According to PBE+D3(BJ), Mg$_{2}$PbI$_{6}$ (space group R3m) (ε_[0001] = -0.8%, uniaxial) has a ΔE vs. the undeformed cell of 0.151 meV/atom and a uniaxial stress σ (positive in tension) of -0.162 GPa.